Formula & Space group & System & Method & Remark & Result & expt. \\
\hline
Ba2Pt2Au2BiAsSb2 & Pm & - & DFT (r2SCAN) & - & formation energy -0.77 eV per atom & - \\
lithium tin bromide (LiSnBr$_3$) & R3c & - & hybrid DFT (HSE06) & - & calculated widest gap in the density of states around E$_F$ 3.836 eV; calculated energy separation between the highest filled and lowest empty states 3.836 eV & - \\
Mg2TaN3 & C2/m & Sn substituting for Ta, 1 in 6 & MACE-MPA-0 (machine-learned potential) & - & energy of substitution 4.79 eV & - \\
cesium aluminum telluride (CsAlTe$_2$) & C2/c & - & DFT-PBEsol & - & Debye temperature from elastic wave velocities 113.2 K & - \\
(010)-oriented Bi$_3$AsS$_3$ surface & P2$_1$/m & 6.2 Å film & HISS & - & valence band maximum below the vacuum level 5.03 eV & - \\
A15 Nb$_3$Pt & Pm$\bar{3}$n & $\mathrm{Zn_{Nb}}$, 1 in 24 & hybrid DFT (HSE06) & - & energy of substitution 0.18 eV & - \\
copper selenophosphate & I$\bar{4}$2m & $\mathrm{Ge_{P}}$, 1 in 4 & r²SCAN+D3(BJ)-ATM & - & energy of substitution -0.83 eV & - \\
Ti$_8$C$_4$N$_3$O & R$\bar{3}$m & neutral $\mathrm{O_{i}}$, 32-atom cell & DFT (r2SCAN) & - & electronic density of states near the Fermi level (within about 0.4 eV) 0.320 states/eV per atom & - \\
MnPt7 & I4/mmm & Fe substituting for Mn, 1 in 4 & DFT (r2SCAN) & doubtful & net magnetic moment of the simulation cell (spin only) 0.046 μ_B; spin polarization near the Fermi level -5.90 % & - \\
SrMg$_3$La$_2$ intermetallic & P4/mmm & (110) face, 8.4 Å film & DFT-PBEsol & - & electron work function 3.18 eV & - \\
Mg2NbPd3 & P4/mmm & (110) surface, 6.2 Å film & SG4 & doubtful: it includes the strain energy of another functional's geometry & surface energy 1.69 J/m² & - \\
In$_3$GaTe$_2$Se$_2$ & P3m1 & $\mathrm{Bi_{Se}}$ (site 4 of 4), 1 in 12 & rVV10 & doubtful & net magnetic moment of the simulation cell (spin only) 0.326 μ_B; largest on-site spin moment 0.039 μ_B & - \\
AuAsTe4 & C2/m & (010) surface, 8.4 Å film & DFT (r2SCAN) & - & electronic density of states near the Fermi level (within about 0.2 eV) 0.440 states/eV per atom & - \\
Sr2Pd4In3Ga & P-4m2 & K substituting for Sr, 1 in 8 & DFT-PBEsol & - & energy of substitution 1.52 eV & - \\
copper metasilicate & Pmma & - & LDA+U & not the ground state & calculated energy separation between the highest filled and lowest empty states 1.583 eV & - \\
sodium lithium oxide (NaLiO$_2$) & Cmmm & - & DFT-PBEsol & - & mean atomic volume 12.5 Å³ per atom & - \\
geikielite (MgTiO3) & R-3 & Ba substituting for Mg, 1 in 14 & mBEEF & - & calculated widest gap in the density of states around E$_F$ 3.844 eV; calculated energy separation between the highest filled and lowest empty states 3.844 eV & undoped MgTiO3 (geikielite, R-3): band gap 3.7 eV \\
Ba2BiTaO6 & R-3 & Lu substituting for Ta, 1 in 4 & DFT (r2SCAN) & - & unit-cell edge length a 6.090 Å; cell parameter along the c axis 14.75 Å; doped-site bond distance d$_{avg}$, averaged over the 6 nearest neighbours 2.158 Å; per-atom volume change ΔV/V$_0$ 0.130 % & - \\
HgZn$_2$SSe$_2$ & P1 & - & DFT-PBEsol & doubtful: it relaxed to a cell whose proportions differ from the given one's by over 8% & bulk elastic modulus 64 GPa & - \\
TaMoCuAl$_8$ intermetallic & Cm & neutral $\mathrm{V_{Al}}$ (next to 8 Al, 2 Mo and 2 Ta), 33-atom cell & r²SCAN+SOC & doubtful: the average over energy may be far from the value at the Fermi level itself, and can even change the other way & electronic density of states near the Fermi level (within about 0.4 eV) 0.296 states/eV per atom & - \\
MgZn$_2$SSe$_2$ & I$\bar{4}$m2 & $\mathrm{P_{Se}}$, 1 in 10 & hybrid DFT (HSE06) & - & calculated widest gap in the density of states around E$_F$ 1.512 eV; calculated energy separation between the highest filled and lowest empty states 1.266 eV; net magnetic moment of the simulation cell (spin only) 1 μ_B; largest on-site spin moment 0.418 μ_B & - \\
Mg$_5$In intermetallic & Amm2 & - & DFT-PBEsol & - & formation energy -0.05 eV per atom & - \\
URhAl & P-62m & - & HISS & - & electronic density of states near the Fermi level (within about 0.4 eV) 0.447 states/eV per atom; spin polarization near the Fermi level 2.58 %; largest on-site spin moment 1.991 μ_B & ordered moment 0.94 μB (ZrNiAl type, for U, polarized neutron diffraction) \\
InNiSb & F-43m & neutral Sb vacancy, 24-atom cell & optB88-vdW & - & electronic density of states near the Fermi level (within about 0.4 eV) 0.428 states/eV per atom & - \\
BaSrMgIn & F-43m & (110) surface, 5.8 Å film & EV93 & - & electronic density of states near the Fermi level (within about 0.2 eV) 0.952 states/eV per atom & - \\
Ta$_2$Al intermetallic & I4$_1$/amd & - & DFT (r2SCAN) & doubtful: the average over energy may be far from the value at the Fermi level itself, and can even change the other way & electronic density of states near the Fermi level (within about 0.4 eV) 0.461 states/eV per atom & - \\
titanium tungsten nickel silicide (TiWNi$_2$Si$_2$) & P2$_1$/m & (010) face, 5.4 Å film & DFT-PBEsol & - & electronic density of states near the Fermi level (within about 0.2 eV) 0.773 states/eV per atom & - \\
(100)-oriented Pb$_2$SeTe surface & Pmmn & 17.7 Å film & HSE12 & doubtful: it includes the strain energy of another functional's geometry & surface energy 0.29 J/m² & - \\
(10$\bar{1}$1)-oriented Ti$_6$NO surface & P$\bar{3}$1c & 8.0 Å film & hybrid DFT (HSE06) & - & calculated energy gap 0.00 eV & - \\
Lu2S2Te & Immm & - & PET-OMat-S (machine-learned potential) & - & mean atomic volume 28.4 Å³ per atom & - \\
zirconium tin sulfide (ZrSnS$_4$) & P2$_1$/m & nanosheet, 2 layers & HISS & - & valence band maximum below the vacuum level 7.64 eV & - \\
manganese aluminum & P4/mmm & $\mathrm{In_{Al}}$, 1 in 16 & DFT-PBEsol & - & energy of substitution 1.35 eV & - \\